First-principles data

Crystal & Space group & Method & Remark & ΔH$_{f}$ [eV/atom] \\
\hline
tetragonal LiBa$_{2}$NTe & P4/mmm & r2SCAN & - & -1.1 \\
trigonal ZrCo$_{2}$P$_{2}$ & P$\bar{3}$m1 & PBEsol & - & -1.0 \\
trigonal Ca$_{2}$CoZnO$_{2}$Se$_{2}$ & P3m1 & r2SCAN & not the ground state & -1.9 \\
tetragonal ZrGa$_{2}$In & P4/mmm & LDA & - & -0.4 \\
orthorhombic Sr$_{4}$SbCl$_{5}$ & Immm & r2SCAN & - & -2.4 \\
tetragonal LaRh$_{2}$GaGe & I4mm & PET-OMAD-S (machine-learned potential) & - & -0.9 \\
rhombohedral Na$_{2}$CuSnCl$_{6}$ & R3 & r2SCAN & - & -1.4 \\
hexagonal ordered Cd$_{0.5}$Zn$_{0.5}$S$_{0.5}$Se$_{0.5}$ & P6$_{3}$mc & r2SCAN & - & -0.8 \\